Calculations on a sheet of GaS2 in P-1 (2 layers) with rSCAN yield a VBM depth below vacuum of 5.29 eV.
Calculations on the neutral indium vacancy (V(In)) in Sr₅Ag₂In in #69 (32-atom supercell) with r2SCAN+SOC yield an average DOS within approximately ±0.4 eV of the Fermi level of 0.751 states/eV per atom.
With r2SCAN+D4, we obtain for neutral interstitial helium (Heᵢ) in CuSeO₄ in #15 (36-atom supercell) a calculated widest gap in the density of states around E_F of 1.540 eV and a calculated energy separation between the highest filled and lowest empty states of 1.540 eV.
Calculations on a substitutional gallium impurity at the tungsten site (Ga(W)) in NiWO₄ in #13 (1 out of 4) with DFT-PBEsol (remark: not the ground state) yield a substitutional energy of 4.15 eV.
With WC, we obtain for a (100)-oriented SrTe₂ surface in #140 (10.4 Å slab) an electron affinity of 3.77 eV.
Calculations on V₅Ir in #65 with DFT-PBEsol yield a formation energy per atom of -0.32 eV atom⁻¹.
Calculations on the neutral selenium vacancy (V(Se)) in Nb₂Pt₃S₈Se₂ in #164 (45-atom supercell) with HSE06+D3(BJ) (remark: doubtful: the cells may differ in a second way, such as a distortion that only some of them made, so their differences needn't come from the stated change) yield an average DOS within approximately ±0.4 eV of the Fermi level of 0.232 states/eV per atom.
With SevenNet-0+D3(BJ) (machine-learned potential), we obtain for the (010) surface of Ca2PbSnO6 in P21/c (5.8 Å film) a specific surface energy of 1.22 J m-2.
With DFT-HSE06, we obtain for a substitutional indium impurity at the cadmium site (In(Cd)) (site 2 of 3) in Cd₃Zn₃SeTe₅ in #1 (1 out of 6) (remark: doubtful: it includes the strain energy of another functional's geometry) a substitutional energy of 1.25 eV.
With r2SCAN+D3(BJ), we obtain for the neutral sulfur vacancy (Vac(S)) (site 1 of 4) in Zr₂TiVS₈ in #164 (36-atom supercell) an average outward movement of the atoms coordinating the defect site of 0.346 angstrom and a largest displacement of a host atom of 0.368 angstrom.
With HSE12s, we obtain for a (110)-oriented Sr₂AgBi surface in #225 (5.6 Å slab) a calculated E_g^dir of 0.585 eV.
Calculations on a (110)-oriented Rb₃CoH₆ surface in #225 (8.9 Å slab) with MACE-MPA-0 (machine-learned potential) yield a specific surface energy of 0.31 J m-2.
Calculations on BiAl₃O₆ in #5 with DFT-PBEsol (remark: doubtful) yield a hole effective mass (harmonic mean over directions) of 2.590 m_0.
Calculations on a substitutional zirconium impurity at the niobium site (Zr(Nb)) in GaNbO₄ in #82 (1 out of 4) with DFT-PBEsol yield a net spin magnetisation per cell of 1 μB and a maximum spin magnetic moment on a single atom of 0.165 μB.
Calculations on NbWMoSe₆ in #8 with GFN1-xTB (tight binding) yield an average DOS within approximately ±0.4 eV of the Fermi level of 0.599 states/eV per atom.
With DFT (LDA), we obtain for delafossite AgInO₂ in #166 a calculated widest gap in the density of states around E_F of 0.283 eV and a calculated energy separation between the highest filled and lowest empty states of 0.283 eV. As measured, it has a band gap of 2.0 eV.
Calculations on a (100)-oriented MgPt₂In surface in #139 (8.3 Å slab) with DFT-HSE06 yield a workfunction of 4.10 eV.
With DFT-r2SCAN, we obtain for a (100)-oriented CaZn₂GaSi surface in #119 (4.0 Å slab) (remark: doubtful) an average DOS within approximately ±0.2 eV of the Fermi level of 0.388 states/eV per atom.
With DFT-HSE06, we obtain for a substitutional tungsten impurity at the niobium site (W(Nb)) in NbAu₂ in #139 (1 out of 9) an average DOS within approximately ±0.4 eV of the Fermi level of 0.529 states/eV per atom.
With PET-OMat-S (machine-learned potential), we obtain for Mo6MnFeAl4C4 in Cm a bulk elastic modulus of 177 GPa.
With DFT-r2SCAN, we obtain for a thin film exposing the (001) face of ZrWSi (thickness t ≈ 8 Å (ordered-cell indices), Ta substitution at the outermost Zr sites) an average DOS within approximately ±0.2 eV of the Fermi level of 0.614 states/eV per atom.
Calculations on neutral niobium on the zirconium site (Nb(Zr)) in ZrNbB₂ in #38 (28-atom supercell, referenced to the pure elements) with DFT-HSE06 (remark: doubtful: it includes the strain energy of another functional's geometry) yield an E_f of -0.16 eV.
Calculations on Sc₈Fe₂InGa₅ in #139 with r2SCAN+rVV10 yield a formation energy per atom of -0.49 eV atom⁻¹.
With SevenNet-0 (machine-learned potential), we obtain for Sr₂Sb₂Te in #139 (remark: without LO-TO splitting) a highest-frequency Γ mode without LO–TO splitting of 113 cm⁻¹.